| formula | case | method | remark | molecular ΔE_ads (negative for binding) [eV] |
|---|---|---|---|---|
| a-SiO2 (4.1 OH/nm²) | HfCl4 adsorbed on a full inhibitor layer of benzoic acid (bound by PhCOOH + OH* → C7H5O2* + H2O; 3.4 per nm²), 1.45 nm² cell | ωB97M-V//r²SCAN+rVV10 | not checked against measurements; one patch of a glass that a learned potential made; the slab has a lower form | -1.12 |
| surface-hydroxylated (-111)-oriented monoclinic HfO2 carrying 2.3 terminally bound and 2.3 bridged OH per nm² | HfCl4 adsorbed on a full inhibitor layer of (dimethylamino)trimethylsilane (bound by SiMe3(NMe2) + H* → SiC3H9* + C2H7N; 3.1 per nm²), less one molecule per cell,, 1.31 nm² cell | optB88-vdW//r²SCAN+rVV10 | not checked against measurements; the reference layer relaxed to a lower form | -2.23 |